First-principles data

compound & system & theory & remark & result \\
\hline
an O vacancy near the interface of amorphous HfO2 on amorphous Al2O3 & 0.1 Å into the amorphous Al2O3 from interface 1, at a site bonded to 1 Al + 2 Hf & r²SCAN & one site in one model; the glass itself may hold the carrier; the defect moves or rebonds away from this site; a lower structure may be missing; the same calculation in HSE06 missed its lab check & +2/-1 CTL referenced to the VBM of amorphous HfO$_2$ 4.09 eV \\
oxygen vacancy near the a-HfO$_2$/a-SiO$_2$ interface & distance from interface 1 into the amorphous HfO$_2$: 2.0 Å & TASK & one site in one model; a metastable level in HSE06; a nearby site is lower; a lower state of another sort isn't counted; the same calculation in HSE06 missed its lab check & +1/0 CTL referenced to the VBM of amorphous HfO$_2$ 3.28 eV \\